[optB88-vdW] Sn₂TaSSe₅ [P3m1, #156], lead-for-tin substitution (next to 6 Se), substituted fraction x = 1/8 (remark: doubtful: it includes the strain energy of another functional's geometry): substitution energy = 0.80 eV
[DFT-HSE06] TaAs [I4₁md, #109], cadmium-for-tantalum substitution, substituted fraction x = 1/18 (remark: doubtful: it includes the strain energy of another functional's geometry): substitution energy = 3.86 eV
[r2SCAN+rVV10] ordered Ge₀.₄Si₀.₆ [I4̄m2, #119], arsenic-for-silicon substitution (site 2 of 3), substituted fraction x = 1/18 (remark: doubtful: it includes the strain energy of another functional's geometry): substitution energy = 0.63 eV
[r2SCAN+SOC] RuTa₂ [P3̄m1, #164], titanium-for-tantalum substitution (next to 5 Ru and 3 Ta), substituted fraction x = 1/24 (remark: doubtful: it includes the strain energy of another functional's geometry): substitution energy = -0.39 eV
[DFT-r2SCAN] Ag₃ZrSc₄ [P4/mmm, #123], gold-for-silver substitution (14-fold site), substituted fraction x = 1/12: substitution energy = -1.27 eV
[PET-OMAD-S (machine-learned potential)] ZnGeO3 [Pnma], As substituting for Zn, 1 in 8: substitution energy = 2.46 eV
[DFT-r2SCAN] Zn₂Pd₉Hf [P4/mmm, #123], silver-for-palladium substitution (site 2 of 4), substituted fraction x = 1/36: substitution energy = 0.11 eV
[MACE-MPA-0 (machine-learned potential)] InZnPt₂Sr [I4̄m2, #119], mercury-for-zinc substitution, substituted fraction x = 1/5: substitution energy = 0.49 eV